diamond cubic Si [Fd-3m], B on Si's site next to Te on Si's site, charge 0, Cs but nearly C3v symmetry, local vibrational mode: the highest of 2 by r2SCAN (remark: a nearby empty level may soften the modes too much) => harmonic wavenumber 651 cm-1, harmonic wavenumber (64-site cell, one k-point) 660 cm-1, harmonic wavenumber (¹⁰B in place of ¹¹B at the defect's B) 676 cm-1
amorphous SiO2 with 4.1 OH per nm², band of the torsion of CH3 bonded to N (mixed with the rock of CH3 bonded to N; one mode per cell) at the reacting site before the step O-H* + O-Hf(C5H5)(NMe2)2* → (O)2Hf(C5H5)(NMe2)* + HNMe2 (earlier: HfCp(NMe2)3 binds at O-H and loses NMe2 as HNMe2), 1.5 nm² cell by r2SCAN+rVV10 (remark: such values missed their lab check in r2SCAN+rVV10; one small patch, and a learned potential made the glass) => harmonic wavenumber 341 cm-1, harmonic wavenumber with D in place of H 299 cm-1
hydroxylated α-Al2O3(0001) (15.3 bridging OH/nm²), band of the skeletal bend at Al bonded to six O (mixed with the Hf-O stretch of O bonded to two Al and Hf; Al-O stretch of O bonded to two Al and Hf; one mode per cell) at the reacting site before the step O-H* + O-HfCl3* → (O)2HfCl2* + HCl (earlier: HfCl4 binds at O-H and loses Cl as HCl), 1.4 nm² supercell by PBEsol (remark: such values missed their lab check in r2SCAN+rVV10) => harmonic wavenumber 736 cm-1
monoclinic HfO2 [P21/c, #14], zirconium–hydrogen complex (Zr(Hf)–H(i)), charge -1, C1 symmetry, local vibrational mode: the 3rd highest of 3 by HSE06 at r2SCAN's lattice => harmonic wavenumber 990 cm-1
4H-SiC [P63mc], C on Si's site next to C on Si's site, 4H polytype, charge +2, C1 symmetry, local vibrational mode: the 2nd highest of 4 found about its light atoms by PBEsol at r2SCAN's lattice (remark: the structure may be metastable in r2SCAN; the structure changed as it relaxed; further local modes may be missing; may lie within the host's longitudinal optical band) => harmonic wavenumber 1018 cm-1
AlN(10-10), with one NH2 on each top Al and one H on each top N, band of the N-H stretch of weakly hydrogen-bonded NH bonded to three Al (one mode per cell) at the reacting site after the step N-H* + HfCl4 → N-HfCl3* + HCl, 0.9 nm² cell by HSE06-D3(BJ) (remark: the product may have lower forms) => harmonic wavenumber 3393 cm-1
β-Si3N4, hafnium–phosphorus complex (Hf(Si)–P(Si)), charge -1, C1 but nearly Cs symmetry, local vibrational mode: the only one, mostly of atoms other than the defect's P, in a phonon gap by PBEsol at r2SCAN's lattice (remark: its lab check passed, but had no case like this; the structure may be metastable in r2SCAN) => harmonic wavenumber 770 cm-1
ordered Hf0.5Zr0.5O2 [Pc, #7], carbon–hydrogen complex (C(O)–H(i)), polar orthorhombic phase, Hf and Zr in alternate (001) planes, charge +3, at a 3-fold site of O, C1 symmetry, local vibrational mode: the 3rd highest of 5, a bend or wag of H across its bond to C by RPBE at r2SCAN's lattice (remark: the structure may be metastable in r2SCAN) => harmonic wavenumber 1164 cm-1
zinc blende Si0.5Ge0.5, interstitial carbon (C(i)), an ordered alloy, charge +1, C2v symmetry, local vibrational mode: the 2nd highest of 4, mainly a stretch of Ge-C by HSE06 at r2SCAN's lattice => harmonic wavenumber (64-site cell, one k-point) 725 cm-1
monoclinic ZrO2 [P21/c, #14], carbon–carbon complex (C(O)–C(O)), charge -2, at a 4-fold site of O and a 3-fold site of O, C1 symmetry, local vibrational mode: the only one, mainly a stretch of C-C by PBEsol at r2SCAN's lattice (remark: its lab check passed, but had no case like this) => harmonic wavenumber 1009 cm-1